The (101) surface of Sr2Pd (I4/mcm) (7.6 Å film) was studied in DFT (PBEsol) (remark: doubtful: the cell's symmetry or starting geometry may have kept it from a lower structure), where its DOS within ~0.2 eV of E_F equals 0.701 states/eV per atom.